reaction RuCp2* → Ru(cyclo[CCHCHCHCH])(Cp)* + H* on Al-terminated RuAl(100) precovered with 16.1 H per nm², 1.61 nm² cell by rev-vdW-DF2 (remark: this method missed its lab check on clean surfaces' barriers; the barrier may be too high, as the path starts above the reactants' lowest state; the barrier may be too low, as DFT didn't follow the whole path) => Ea from the adsorbed reactant 0.85 eV
homogeneous gas-phase protolytic reaction between TiH₂F₂ and H₂ producing TiH₃F and HF by PBE0-D3(BJ)//ωB97X-D3(BJ) (remark: the same calculation in ωB97M-V missed its lab check on transition metals' reaction enthalpies) => reaction enthalpy ΔHr (298 K) 219.1 kJ/mol
short-circuited Mo(110)/Hf₀.₅Zr₀.₅O₂(001)/Mo(110) capacitor with a polar Pca2_1 film, 8 cation planes thick, ordered alloy, bcc Mo strained to fit the film, abrupt single-domain model, polarization counted from cubic fluorite, with Sr in place of all the outermost cations and 1 O removed for each outermost cation at its top interface, polarized away from the top interface, at the interface that the polarization points away from by r2SCAN+rVV10 (remark: not checked against measurements; the film reconstructed here) => density of atomic contacts across the interface between film-side O and electrode-side Mo 11.4 per nm², shortest O(film)–Mo(electrode) distance 2.09 Å, average contact length d_avg from oxygen in the film to molybdenum in the electrode 2.14 Å, density of atomic contacts across the interface between film-side Sr and electrode-side Mo 24.0 per nm², shortest Sr(film)–Mo(electrode) distance 3.15 Å, average contact length d_avg from strontium in the film to molybdenum in the electrode 3.73 Å
a-InGaZnO (In:Ga:Zn = 2:1:3), O atom (bonded to 2 In and 2 Zn at 1.95 to 2.25 Å), defect-free, quenched sample 4 by r2SCAN (remark: such values missed their lab check; a learned potential made the glass) => nuclear quadrupole coupling constant C_Q of ¹⁷O 1.56 MHz, electric-field-gradient (EFG) asymmetry η 0.27
alpha-cristobalite SiO₂ (101) surface carrying 4.9 × 10¹⁴ NH₂/cm², band of the antisymmetric Si-C stretch of CH3 bonded to Si (mixed with the symmetric Si-N stretch of NH bonded to two Si; the higher in wavenumber of 2 such; one mode per cell) at the reacting site after the step N-H* + SiMe3(NMe2) → N-SiMe3* + HNMe2, 1.6 nm² cell by r2SCAN+rVV10 (remark: such values missed their lab check in r2SCAN+rVV10; one of several forms of this termination; the product may have lower forms) => harmonic frequency 723 cm^-1
the gas-phase dissociation SbCl2(OSiMe3) → SbCl2 + OSiMe3 by CCSD(T)//ωB97X-D3(BJ) (remark: not checked against measurements) => bond cleavage energy at 0 K 4.01 eV
CH₄* → CH₃* + H* elementary reaction on Al-terminated Al₃Ti ((110) facet) with a CH₃ precoverage of 8.6 per nm², 1.4 nm² cell by harmonic transition-state theory on optB88-vdW//rev-vdW-DF2 (remark: the same calculation in rev-vdW-DF2 missed its lab check on clean surfaces' barriers; the surface itself rearranges; the layer rearranges into a lower form than its reference; an adsorbed state may be short-lived; the layer has a lower arrangement that the search missed; counts from the reactant's rearranged layer; the top may be too high, as its layer is in a higher form than the reactant's; the layer is metastable) => log₁₀ of the forward rate constant kf (s⁻¹) at 200 °C -19.5, log₁₀ of the forward rate constant kf (s⁻¹) at 300 °C -14.4, log₁₀ of the forward rate constant kf (s⁻¹) at 400 °C -10.8
HfZrO4 (Pc), N on O's site next to Y on Zr's site, polar orthorhombic phase, Hf and Zr in alternate (001) planes, charge +2, at a 3-fold site of O, C1 symmetry, local vibrational mode: the only one by r2SCAN (remark: its lab check passed, but had no case like this; the structure may be metastable in r2SCAN) => change in harmonic vibrational frequency on ¹⁵N labelling of the ¹⁴N atom of the defect -20.5 cm^-1
Ga₃AlP₄ (P4̄3m), Ta atom occupying a Ga lattice site (Ta_{Ga}), an ordered alloy by DD-RSH-CAM => ZPL of the conduction-band-to-defect transition (initial charge state +1) 1.33 eV, relaxation energy E_rel (electron capture, initial charge +1) 0.12 eV, emission maximum assuming radiative electron capture by a center of charge +1 1.20 eV, full width at half maximum of the emission band at 300 K for electron capture at charge +1 0.19 eV
near-interface oxygen vacancy at the Al₂O₃/In₀.₅Ga₀.₅As(001) interface with cation termination, 1.0 Å into the amorphous Al2O3 from interface 1, the upper cation-terminated (001) face of In0.5Ga0.5As against Al2O3, total charge 0, reaction: the O vacancy + H2 → 2 H on its cations by r2SCAN (remark: one path at one site in one model; only H's modes are counted; not checked against measurements) => ΔZPE of the forward barrier for H -0.038 eV, ΔE_ZPE‡ (forward, D) -0.027 eV, zero-point vibrational energy correction to the reverse activation barrier, ordinary hydrogen (¹H) -0.075 eV, ΔZPE of the reverse barrier with deuterium -0.053 eV, ZPE correction to the reaction energy (H) 0.036 eV, ΔE_ZPE (reaction, D) 0.026 eV
H elimination from the amidinate complex Ir(Me-amd)(CO)₂* to Ir(CH₃NC(CH₃)NCH₂)(CO)₂* + H* on the Zn-covered (15.5 per nm²) (111) face of iridium, 1.61 nm² cell, Me-amd: N,N'-dimethylacetamidinate by harmonic transition-state theory on RPBE//rev-vdW-DF2 (remark: may be too fast, as any rise to the separated fragments isn't counted) => common logarithm of the reaction probability per molecule striking the surface from the gas at 300 °C -28.8
AlP:Ge (F-43m, N_Ge = 7.6×10²⁰ cm⁻³, 3.12% of P sites), periodic array of neutral dopants, at the undoped r2SCAN lattice, site symmetry -43m, no spin-orbit coupling by LAK on r2SCAN geometries (remark: not checked against measurements; another form is close in energy, and other methods may prefer it; its carriers are neither clearly free nor bound; the valence band edge is ill-defined) => calculated mean energy of the majority-spin in-gap impurity band above the valence band maximum 0.13 eV, calculated energy of the in-gap impurity band bottom in the majority-spin channel with respect to the valence band edge 0.00 eV, calculated energy above Ev of the top of the majority-spin impurity band in the band gap 0.26 eV, electron occupancy of the in-gap impurity band in the majority-spin channel 100 %, Ge contribution to the majority-spin impurity band in the band gap 26 %, contribution of the atoms neighboring Ge to the majority-spin in-gap impurity band 13 %
cyclo[C(CH₂CH₃)(SiI)CHCHCHCH] adsorbed on Ni/Si-terminated NiSi(010) (axes b < a < c) by rev-vdW-DF2 (remark: this method missed its lab check; some starts fell apart, so it may be short-lived) => energy of formation from CH₄(g), SiH₄(g), HI(g) and H₂(g) 3.70 eV
wurtzite GaN, As–Be complex (As_{N}–Be_{Ga}), charge -1 by r2SCAN => average partial charge from Bader analysis of 2 gallium atoms 3.8 Å away from the defect center 1.60 e
baddeleyite (ZrO₂), F–F complex (F_{O}–Fᵢ), charge +1, spin 1/2, on the O site with 3 Zr at a mean 2.09 Å, about C1 symmetry, nucleus: F with 3 Zr at 2.23 to 2.25 Å, 1 F at 2.24 Å and 3 O at 2.44 to 2.54 Å, part of the defect, 3.53 Å from the atom with the most spin by DD-PBE0 on HSE06 geometries => isotropic ¹⁹F hyperfine coupling constant -2.10 MHz, axial component b of the fluorine-19 hyperfine interaction (A∥ = a_iso + 2b) 2.13 MHz, local spin population from Voronoi analysis 0.001 electrons
thermal ALD of TaN from TaI₅ followed by (CH₃)₃CNH₂ on the N-terminated ε-TaN(101̄1) surface, doses: 10 Pa for 2 s then 100 Pa for 10 s, with 5 s purges by a mean-field microkinetic model on rev-vdW-DF2 (worse than guessing on published processes) (remark: this model missed its lab check; the model lacks some of a nitride's states, so a lack of growth may be false; no growth of TaN, with solid C favoured; that may be false, as this functional puts deposition too far uphill) => net N deposition per ALD cycle at 400 °C 0.00 atoms/nm², net Ta deposition per ALD cycle at 400 °C 0.00 atoms/nm²
wurtzite Al₀.₆₇Sc₀.₃₃N co-doped with Ca (8.33% of cation sites) and Hf (8.33% of cation sites), stress-free, one quasi-random Al24Sc16Hf4Ca4N48 cell by r2SCAN+rVV10 => average first-shell bond length of Ca 2.284 Å
bare Si(100)-p(2×2) surface with asymmetric dimers, one impact of a neutral 5 eV F atom, incident along the normal, aimed at a point 0.1 Å from the highest Si atom, on a line that passes 0.10 Å from Si at the top and 1.82 Å from Si 1.4 Å below the top, slab at 0 K by r2SCAN (remark: not checked against measurements; one trajectory, not a mean) => net energy change after the F impact: relaxed slab with the F plus whatever left it at rest, minus pristine slab plus free F -4.51 eV
chlorine-passivated germanium (001) surface with 2×1 periodicity, reaction P(SiH3)3(g) + Cl* → P(SiH3)2* + SiH3Cl(g) (exchange with a surface group; the two bonds swap partners) at a surface Sn atom next to Ge, 2.56 nm² cell by transition-state theory on rev-vdW-DF2//r2SCAN+rVV10 (remark: not checked against measurements) => log10 of the number of barrier crossings per second per free site from the gas at 1 Torr, 300 °C -3.5, log10 of the number of barrier crossings per second per free site from the gas at 1 Torr, 400 °C -3.1, log10 of the number of barrier crossings per second per free site from the gas at 1 Torr, 500 °C -2.8, log10 k (s⁻¹) for barrier crossing from the adsorbed state, 300 °C 5.8, log10 k (s⁻¹) for barrier crossing from the adsorbed state, 400 °C 6.8, log10 k (s⁻¹) for barrier crossing from the adsorbed state, 500 °C 7.5
the transition state for diffusion of F into the Si/Ti-terminated Ti5Si3(0001) surface, 2.1 F atoms/nm², between its most stable site on the surface and that up to 2.15 Å deep by rev-vdW-DF2 => maximal displacement magnitude among host atoms 0.14 Å, host strain energy E_strain 0.33 eV
monoclinic HfO₂ (P2₁/c), Lu–S complex (Lu_{Hf}–S_{O}), charge -1, on the O site with 3 Hf at 2.04 to 2.14 Å, atom: Lu with 6 O at 2.14 to 2.33 Å and 1 S at 2.63 Å, part of the defect by r2SCAN => QTAIM atomic charge of Lu in the ground state 2.17 e
clean β2(2×4) reconstruction of GaAs(001), neutral Cd atom on Ga's site, 2.55 nm² cell by HSE06-D3(BJ)//r2SCAN+rVV10 (remark: r2SCAN+rVV10 missed its lab check; a carrier lies partly on the slab's underside; its electronic state is in doubt; may include the trapping of the dopant's carrier) => layer-6-to-layer-2 fourfold-site segregation energy, negative if favourable -0.18 eV, E_seg, 6th → 2nd atomic layer (3-fold site), negative if favorable -0.66 eV, segregation energy to the 4th atomic layer from the 6th (negative = energetically favored) -0.53 eV
amorphous Ga-Zn-O with Ga:Zn = 5:1, O atom (bonded to 3 Ga; 2.87 Å from the defect) (the higher in shift of 2 such) at an O vacancy holding one H (charge +1; as H on metal; the missing O was bonded to 3 Ga and 1 Zn; nearest metals Ga at 1.7 Å, Ga at 2.1 Å, Ga at 2.3 Å, Zn at 2.8 Å and Ga at 3.5 Å) by r2SCAN (remark: not checked against measurements; a learned potential made the glass; without the cell's charged background, about 0.2 eV higher per unit of positive charge; with the core hole its sign may differ) => initial-state O 1s core-level binding energy shift relative to the O average in the defect-free film 0.56 eV, change in the atom's initial-state O 1s binding energy on introducing the defect 0.44 eV
bare (111)-oriented platinum surface, N atom (bonded to 2 C, and to Pt of the surface) of intact adsorbed pyridine, coverage 0.94 per nm² by r2SCAN on r2SCAN+rVV10 geometries => Q_Bader of N (ground state) -1.13 e, Bader charge of N with the core hole (hole charge included) -1.15 e, core-hole-induced increase in the adsorbate's Bader electron count (overestimates CT) 0.84